Calculated properties

Formula, Symmetry, System, Theory, Remark, Result
pristine ruthenium (0001) substrate, -, "C atom (in C6H5S; bonded to 2 C and S, and to Ru of the surface) of reacted PhSH (split into C6H5S (on Ru) and H (on Ru)), θ = 0.99 nm⁻²", r²SCAN on r²SCAN+rVV10 geometries, other products may be lower, "Bader charge of C (ground state) -0.23 e; Bader charge of C (with the core hole, counting its charge) -1.19 e; adsorbate's gain of Bader electrons with the core hole (which overstates the charge transfer) 0.93"
amorphous InGaZnO4 (cooled at 270 K/ps), -, "O atom (bonded to 2 In and 2 Ga; 3.27 Å from the defect) at an O vacancy holding two H (charge 0; as two H on metals; the missing O was bonded to 2 Ga and 1 Zn; nearest metals Zn at 1.8 Å, Ga at 2.0 Å, Ga at 2.2 Å, In at 3.6 Å and Zn at 3.7 Å)", r2SCAN, not checked against measurements; a learned potential made the glass; includes a lasting rearrangement of the glass; with the core hole its sign may differ, initial-state O 1s binding-energy shift (relative to its element's mean in the defect-free film) 0.37 eV; initial-state O 1s binding-energy shift (relative to the same atom without the defect) -0.32 eV
ion-pair production in the gas phase (e + AlCl₂(OH) → AlCl₂⁺ + OH⁻ + e), -, -, r²SCAN-D4//ωB97X-D3(BJ), not checked against measurements, thermochemical threshold energy at 0 K 11.56 eV
amorphous 2:1:2 indium-gallium-zinc oxide, -, "Ga atom (bonded to 4 O at 1.84 to 1.88 Å), defect-free quenched configuration #4", r²SCAN with semicore states, such values missed their lab check; a learned potential made the glass, quadrupole coupling C_Q of ⁷¹Ga 26.6 MHz
reactant complex of the gas-phase ligand exchange Ni(CH2CHCH2)Cp + Al(CH3)3 → Ni(CH3)Cp + Al(CH2CHCH2)(CH3)2, -, multiplicity: singlet, PW6B95-D3(BJ)//ωB97X-D3(BJ), not checked against measurements, enthalpy at 298 K relative to the separated reactants -34.6 kJ/mol
amorphous 1:3:6 indium-gallium-zinc oxide, -, "Ga atom (neighbours O at 1.79, 1.84, 1.88 and 1.90 Å; nearest metal Zn at 2.75 Å; 6.15 Å from the defect) at an O vacancy holding one H (charge 0; as H on metal; the missing O was bonded to 1 Ga and 3 Zn; nearest metals Ga at 1.8 Å, Zn at 1.9 Å, Zn at 2.2 Å, Zn at 2.7 Å and Zn at 3.3 Å)", r2SCAN, a learned potential made the glass; this form is never the stable one in HSE06, net s spin on the atom (in its PAW sphere) 0.003 electrons; net p spin on the atom (in its PAW sphere) 0.003 electrons; net d spin on the atom (in its PAW sphere) 0.001 electrons
OH-terminated amorphous SiO₂ (4.1 OH nm⁻²), -, "surface O atom (bonded to Si, and to W of the adsorbate; 0.4 Å below the adsorbate-free surface's top heavy atom; one of 3 alike) beside the adsorbed product of the step O-H* + (O)2WF4* → (O)3WF3* + HF (earlier: WF6 binds at O-H and loses F as HF, then the grafted group loses F as HF to another O-H), θ = 0.69 nm⁻²", r²SCAN+rVV10, "one small patch, and a learned potential made the glass; the surface is metastable, as it has a lower form; the product may have lower forms", bond length O-Si 1.64 Å; bond length O-W (to the adsorbate) 1.90 Å
product complex of the gas-phase ligand exchange Ir(acac)(cod) + Si2H6 → IrH(cod) + CH3C(O)CHC(CH3)OSiH2SiH3, -, "singlet; acac: acetylacetonate, cod: 1,5-cyclooctadiene", ωB97M-V//ωB97X-D3(BJ), not checked against measurements, enthalpy at 298 K relative to the separated reactants -107.1 kJ/mol
W, Im-3m, "in shear on (123) along [11-1], other stresses relaxed", r2SCAN, -, volume change (at 21% shear strain) 1.9 %; volume change (at 22.5% shear strain) 2.1 %; volume change (at 24.5% shear strain) 2.4 %; volume change (at 28% shear strain) 2.8 %
Ir, Fm-3m, "A step (close-packed, with a square microfacet) on the (111) surface, unreconstructed, one layer high, from the vicinal (223) surface with terraces 11.0 Å wide", RPBE on rescaled PBEsol geometries, such dipoles came out smaller than the few measured ones, step dipole moment per period (positive if it lowers the work function) 0.125 D
amorphous In-Zn oxide (In:Zn = 5:1), -, "In atom (bonded to 5 O and 1 H; to 5 O without the defect; 2.33 Å from the defect) at interstitial H (charge -1; as H on metal; nearest metals In at 1.9 Å, In at 2.3 Å, Zn at 2.6 Å, Zn at 2.9 Å and In at 3.2 Å)", LAK on r²SCAN geometries, "such values missed their lab check, which had only other elements; a learned potential made the glass; usually not the lowest form at this charge", quadrupole coupling C_Q of ¹¹⁵In -233 MHz
amorphous 4:1:1 indium-gallium-zinc oxide, -, "Ga atom (bonded to 4 O; 3.66 Å from the defect) at interstitial H (charge -1; as H on metal; nearest metals Zn at 1.7 Å, Ga at 1.7 Å, Zn at 2.3 Å, Zn at 2.7 Å and Ga at 3.1 Å)", r2SCAN, "not checked against measurements; a learned potential made the glass; usually not the lowest form at this charge; without the cell's charged background, about 0.2 eV higher per unit of positive charge; with the core hole its sign may differ", initial-state Ga 1s binding-energy shift (relative to its element's mean in the defect-free film) 0.20 eV; initial-state Ga 1s binding-energy shift (relative to the same atom without the defect) -0.16 eV
gaseous IrCp(CNMe)⁺, -, cation of: (cyclopentadienyl)(methyl isocyanide)iridium, ωB97M-V//ωB97X-D3(BJ), -, ground-state spin multiplicity 2
tetragonal BaTiO₃, -, nickel substitutional on barium, DD-RSH-CAM, the perfect host is probably unstable at 0 K; less sure for a partly filled d or f shell; this method missed its lab check, transition level above valence band (+1/0) 0.92 eV; transition level below conduction band (+1/0) 3.43 eV; transition level above valence band (0/-2) 3.59 eV; transition level below conduction band (0/-2) 0.75 eV
clean (100) surface of germanium with p(2×2) ordering of buckled dimers, -, "Cl atom (in ClH2Si; bonded to Si) of reacted SiH2Cl2 (split into ClH2Si (on Ge) and Cl (on Ge)), θ = 0.78 nm⁻²", PBEsol ΔSCF on r²SCAN+rVV10 geometries, "its lab check passed, but had no case like this; other products may be lower", "core-level Cl 2p3/2 binding energy (from the vacuum level of the adsorbate-free surface, calibrated to one measured line) 204.30 eV"
scission of OSiO* into SiO* and O* on the (100) face of the δ phase of Ni₂Si terminated by Ni (axes b < a < c), -, -, optB88-vdW//rev-vdW-DF2, the same calculation in rev-vdW-DF2 missed its lab check, activation barrier from the adsorbed reactant 0.69 eV
"GeH(SiH₃)(OH)-H + HF₂⁻ (aqueous Ge-H cleavage, SiGe cluster model)", -, "associative pathway, 3 additional explicit waters, etchant concentration 1 mol/L", LC-ωPBE-D3(BJ)/SMD//B3LYP-D4, this method missed its lab check; ωB97M-V's barriers for Ge and SiGe are far above those from measured etch rates, "Gibbs energy barrier at 25 °C (largest rise from the reactants or any minimum reached first) 124.4 kJ/mol; log10 of the Eyring rate per bond in s⁻¹ (25 °C, 1 mol/L of etchant) -9.0"
"clean arsenic-terminated silicon (001) surface, 2×1", -, "neutral C atom on Si's site, 2.36 nm² slab cell", r²SCAN+rVV10, -, mean length of the C atom's bonds to the host (in the ninth atomic layer) 2.01 Å
the reaction Co(tmeda)Cl2* + SiH3* → Co(tmeda)Cl* + SiH3Cl* on Si-terminated CoSi2(111), -, tmeda: tetramethylethylenediamine, r²SCAN+rVV10//rev-vdW-DF2, "the same calculation in rev-vdW-DF2 missed its lab check; only an estimate, as no saddle converged; the top lies below the separated reactants or products", activation barrier from the separately adsorbed reactants -0.15 eV
gas-phase dissociative electron attachment e⁻ + AlHMe2 → AlHMe⁻ + CH3, -, -, CCSD(T)//ωB97X-D3(BJ), not checked against measurements, thermochemical threshold energy at 0 K 2.53 eV
the aqueous cleavage of the Si-O bond of Si(OH)3-OSi(OH)3 (a cluster model of SiO2) by acid hydrolysis with H3O⁺, -, "1 further explicit water, etchant at 1 mol/L, associative path", B3LYP-D4/C-PCM, "this method missed its lab check; with so few waters the separated reactants lie too high, so the etchant seems too reactive", Gibbs energy rise at 25 °C (between the two points that set ωB97M-V's barrier) 92.7 kJ/mol
MoO₂(CH₃)Br* on Mo(321), -, -, RPBE//rev-vdW-DF2, "the same calculation in rev-vdW-DF2 missed its lab check; some starts fell apart, so it may be short-lived", "formation energy (against Mo(s), HBr(g), CH4(g), H2O(g) and H2(g)) -2.90 eV"
GaP, No. 216, "zinc on the gallium sublattice at the Ga-core 90° Shockley partial dislocation, Burgers vector 1/6⟨112⟩, line along ⟨110⟩, glide plane (111), core structure: glide set, with the double-period reconstruction, one defect per 15.4 Å of line", HSE06 on r²SCAN geometries, "the same calculation in r2SCAN missed its lab check in Si; includes the potential of a charged line, which depends on the cell", "binding energy to the dislocation (positive if they attract, charge -1) -0.06 eV"
amorphous 1:3:2 indium-gallium-zinc oxide, -, "Zn atom (bonded to 4 O at 1.89 to 2.01 Å), defect-free quenched configuration #1", r2SCAN, "such values missed their lab check; a learned potential made the glass; the sign means little, as η is near 1", quadrupole coupling C_Q of ⁶⁷Zn 16.9 MHz; field-gradient asymmetry η 0.93